Computed values

[hybrid DFT (HSE06)] Ir2USi2 (I4/mmm) (remark: doubtful: it includes the strain energy of another functional's geometry): formation enthalpy = -1.18 eV per atom
[PET-MAD-S 1.6+D3(BJ) (machine-learned potential)] CdIn2S4 (cadmium thioindate) (R-3m): formation enthalpy = -0.82 eV per atom
[SevenNet-0 (machine-learned potential)] V2CuZn (Ama2): formation enthalpy = 0.08 eV per atom
[r2SCAN+D3(BJ)] MgO10 (P4/mmm): formation enthalpy = -0.04 eV per atom
[PET-OMat-S (machine-learned potential)] Cs2GeClBr5 (I4mm): formation enthalpy = -1.33 eV per atom
[OFR2] Pt3Ni (P4/mmm) (remark: not the ground state): formation enthalpy = -0.06 eV per atom
[rMS-RPBEl] Ni4Cr (I4/m) (remark: doubtful: it includes the strain energy of another functional's geometry): formation enthalpy = 0.05 eV per atom
[DFT (r2SCAN)] WSrF6 (R-3m): formation enthalpy = -3.06 eV per atom
[DFT (r2SCAN)] In3Ti5 (Cmmm) (remark: doubtful: it includes the strain energy of another functional's geometry): formation enthalpy = -0.17 eV per atom
[PET-OMat-S (machine-learned potential)] PbHg2S2Se (Cmc21): formation enthalpy = -0.22 eV per atom
[DFT (r2SCAN)] VSrF6 (Fm-3m): formation enthalpy = -3.53 eV per atom
[BLYP] VTi3C3 (Cmcm) (remark: doubtful: it includes the strain energy of another functional's geometry): formation enthalpy = -0.83 eV per atom
[DFT (PBEsol)] PtPd2La3Li3Si3 (Imm2): formation enthalpy = -0.64 eV per atom
[DFT (r2SCAN)] Cu2HPSe4 (P1) (remark: doubtful: it includes the strain energy of another functional's geometry): formation enthalpy = -0.13 eV per atom
[DFT (PBEsol)] Zn2BaSi (Pmmn): formation enthalpy = -0.22 eV per atom
[hybrid DFT (HSE06)] Cu2SrBaS2F2 (P4mm): formation enthalpy = -2.24 eV per atom